Simulation summary

When NiZn2O4 (Imma, no. 74) ((010) biaxial strain, ε = -0.75%) is calculated with r2SCAN, the strain energy is 1.209 meV per atom and the mean in-plane stress σ∥ (positive = tensile) is -2.353 GPa.

We ran PET-OMAD-S (machine-learned potential) on Cr3WB4 (Pc, no. 7) ((001) biaxial strain, ε = -1.2%) and found that its strain energy is 4.772 meV per atom and its mean in-plane stress σ∥ (positive = tensile) is -7.367 GPa.

We ran r2SCAN on Ti3Re8Al (P3m1, no. 156) ((0001) biaxial strain, ε = +1.5%) and found that its strain energy is 8.818 meV per atom and its mean in-plane stress σ∥ (positive = tensile) is 5.918 GPa.

When GaAl2As3 (P3m1, no. 156) ((0001) biaxial strain, ε = +1.2%) is calculated with GFN1-xTB (tight binding), the strain energy is 2.454 meV per atom and the mean in-plane stress σ∥ (positive = tensile) is 1.428 GPa.

When Sr2RhCoSi2 (P-4m2, no. 115) ((001) in-plane biaxial strain of +3.6%, no out-of-plane cell relaxation) is calculated with r2SCAN (remark: doubtful), the strain energy is 29.28 meV per atom.

When CoAg4Cu3 (P3m1, no. 156) ((10-10) biaxial strain, ε = +1.5%) is calculated with MACE-MPA-0 (machine-learned potential), the strain energy is 3.037 meV per atom and the mean in-plane stress σ∥ (positive = tensile) is 2.099 GPa.

When Sc2InGaO6 (R3, no. 146) (+0.75% uniaxial strain parallel to [11-20]) is calculated with MACE-MPA-0 (machine-learned potential), the strain energy is 0.412 meV per atom and the applied uniaxial stress (σ > 0 for tension) is 1.490 GPa.

We ran r2SCAN on Ga8P4As3Sb (P3m1) (+2% uniaxial strain along [11-20]) and found that its strain energy is 3.047 meV per atom and its applied uniaxial stress (σ > 0 for tension) is 2.291 GPa.